compound & symmetry & functional & average volume per atom [Å^3/atom] \\
\hline
InLi₃ & Fm3̄m, no. 225 & PBE & 18.3 \\